Calculated properties

Q: What does r2SCAN+rVV10 give for orthorhombic Ba3AlAs3 [Cmce, #64]?
A: The shear modulus of elasticity is 20 GPa and the Young's modulus (Y) is 52 GPa.